Simulation summary

hydroxylated MgO(111), bridging OH density 13.1/nm², those unreacted O-H bonds that were held in place (6 per cell) around the step O-H* + MoO2Cl2 → O-MoO2Cl* + HCl, 0.9 nm² per periodic cell | finite-field PBEsol (remark: not checked against measurements; each bond is taken as a local mode) | total stretching-mode intensity I_IR before the reaction step (surface-normal field) 14 km/mol
α-cristobalite SiO₂(101) slab bearing 4.9 single silanols (≡Si-OH) per square nanometer of surface, those unreacted O-H bonds that were held in place (2 per cell) around the step O-Ru(C5H5)* + HCOOH → O-Ru(O2CH)* + CpH (earlier: RuCp2 binds at O-H and loses Cp as CpH), 1.6 nm² per periodic cell | finite-field PBEsol (remark: not checked against measurements; each bond is taken as a local mode) | total stretching-mode intensity I_IR before the reaction step (surface-normal field) 9 km/mol
dimerized Si(100) slab (2×1 reconstruction, one terminal H per dimer atom), those unreacted Si-H bonds that were held in place (7 per cell) around the step Si-H* + AlMe3 → Si-AlMe2* + CH4, 1.2 nm² per periodic cell | finite-field PBEsol (remark: not checked against measurements; the product may have lower forms; each bond is taken as a local mode) | total stretching-mode intensity I_IR after the reaction step (surface-normal field) 82 km/mol